DFT results

Ba1 La1 O4 Sc1 (space group I4mm) / r²SCAN / average net Bader charge per Ba atom: 1.51 e / average net Bader charge per La atom: 2.11 e / average net Bader charge per Sc atom: 2.05 e / average net Bader charge per O atom: -1.42 e
Fe6Ge2N (space group P4/mmm) / r²SCAN / magnitude of the N quadrupole coupling constant: 0.128 MHz / highest zero-field quadrupole resonance frequency of the N nuclei: 0.096 MHz
Sc3Ni2Cu2 (space group C2/m) / r²SCAN / formation energy: -0.27 eV/atom
Br6 Cs1 Na1 Sn1 (space group P312) / r²SCAN+rVV10 / mean atomic volume: 39.4 Å3/atom
CsCePo2 (space group R-3m) / HSE / computed minimum vertical gap between the valence and conduction bands: 2.07 eV
Au1 Mg2 Sn1 (space group P4/mmm) / r²SCAN / average QTAIM atomic volume of Mg: 6.6 Å3 / average QTAIM atomic volume of Au: 33.1 Å3 / average QTAIM atomic volume of Sn: 36.2 Å3
Ba2 P1 Pd5 (space group I4mm) / r²SCAN / lightness in the CIE L*a*b* color space: 73 / CIELAB a* (+ red, − green): -1 / CIELAB b* (+ yellow, − blue): 6 / CIELAB chroma C*: 6
diantimony trisulfide (space group P2_1/c) / r²SCAN+rVV10 shifted to the HSE06 gap / computed energy difference ΔE (absorption onset minus band gap): 0.22 eV / direct absorption edge (α = 10 μm⁻¹): 2.89 eV / linear absorption coefficient (direct transitions, 589 nm): 0.00 per μm / ideal solar cell efficiency η (thickness L = 0.5 μm, direct absorption): 13.3 %